Calculated properties

Calculations on a C atom (in C6H19N3OTa; bonded to 3 H and N; one of 6 alike) of the adsorbed product of the step O-Ta(NMe2)4* + H2O → O-Ta(NMe2)3(OH)* + HNMe2 (earlier: Ta(NMe2)5 binds at O-H and loses NMe2 as HNMe2) on α-cristobalite SiO2(101) with 4.9 single silanols per nm² (coverage 0.61 per nm²) with PBEsol ΔSCF on r²SCAN+rVV10 geometries (remark: not checked against measurements; the product may have lower forms) yield a core-level C 1s binding-energy shift (relative to C bonded to 3 H and N in gaseous Ta(NMe2)5) of 0.60 eV.